DFT results

According to r2SCAN+U, AcCrO$_{4}$ [No. 141] has a formation energy relative to the convex hull of 34 meV atom⁻¹, a ρ of 5.90 g/cc and an E$_{form}$ (SOC) of -2.789 eV atom⁻¹. At the r²SCAN level, CuIn$_{8}$ [No. 139] shows a volume-normalised absorption cross-section of a small spherical particle in water over 400–700 nm of 3.9 μm²/μm³ and a volume-normalised absorption cross-section of a small spherical particle in water over 700–1350 nm of 0.92 μm²/μm³. At the r²SCAN level, Sm3SbO3 [C2/m, #12] shows a single-crystal elastic constant C44 of 41.2 GPa, a single-crystal elastic constant C55 of 47.4 GPa, a single-crystal elastic constant C66 of 42.0 GPa, a single-crystal elastic constant C15 of 4.3 GPa, a single-crystal elastic constant C25 of 2.5 GPa and a single-crystal elastic constant C35 of -7.3 GPa. According to r²SCAN, Ti2Sn [Pnma] has a DOS(E$_{F}$) (with SOC) of 0.55 per eV per atom.